Calculated properties

α-cristobalite SiO2(101) with 2.4 OSiMe3 and 2.4 OH per nm², N atom (in a molecule with no bond to the surface; bonded to 2 C and Zr; one of 4 alike) of intact adsorbed Zr(NMe2)4, coverage 0.61 per nm² by r2SCAN on r2SCAN+rVV10 geometries (remark: one of several forms of this termination) => N Bader charge (ground state) -1.29 e, Bader charge on N in the core-hole state, including the charge of the hole -1.22 e, adsorbate Bader electron gain in the core-hole state (overstates charge transfer) 0.05, full span of initial-state N 1s XPS shifts within the set of like atoms (highest − lowest) 0.31 eV
wurtzite GaN, H-Cd pair (H_i–Cd_Ga), charge 0, atom: N with 1 H at 1.03 Å, 3 Ga at 1.99 to 2.00 Å and 1 Cd at 2.36 Å, 1.0 Å from the defect by r2SCAN meta-GGA => net Bader charge on N in the ground state -1.55 e, Δq_Bader(N) relative to the pristine bulk 0.06 e
adsorbate-free β-Si3N4(0001), N atom (bonded to 2 C and Ta, and to Si of the surface; N-C 1.49 to 1.50 Å, N-Ta 2.25 Å, N-surface Si 1.87 Å) of intact adsorbed Ta(NMe2)5, coverage = 0.67/nm2 by r2SCAN on r2SCAN+rVV10 geometries (remark: the surface is metastable, as it has a lower form; at best metastable, as a reacted form is lower) => N Bader charge (ground state) -1.45 e, Bader charge on N in the core-hole state, including the charge of the hole -1.30 e, adsorbate Bader electron gain in the core-hole state (overstates charge transfer) 0.20
wurtzite AlN, S-Ga pair (S_N–Ga_Al), net charge +1 e by r2SCAN meta-GGA => N Bader charge averaged over 3 atoms located 2.4 Å from the center of the defect -2.18 e, Al Bader charge averaged over 3 atoms located 2.8 Å from the center of the defect 2.39 e, q_Bader(Al) for one atom 3.0 Å from the defect center 2.42 e, q_Bader(N) for one atom 3.0 Å from the defect center -2.40 e, q_Bader(Al) for one atom 3.2 Å from the defect center 2.42 e, Al Bader charge averaged over 2 atoms located 3.6 Å from the center of the defect 2.41 e
NH/TiN(111) (1 ML, bulk-continuation N sites), surface N atom (bonded to 3 Ti, and to Si of the adsorbate; 0.1 Å above the adsorbate-free surface's top heavy atom) beside the adsorbed product of the step N-H* + SiH2(NEt2)2 → N-SiH2(NEt2)* + HNEt2, coverage = 1.08/nm2 by r2SCAN on r2SCAN+rVV10 geometries (remark: an idealized termination; the product may have lower forms) => N Bader charge (ground state) -1.88 e, Bader charge on N in the core-hole state, including the charge of the hole -1.54 e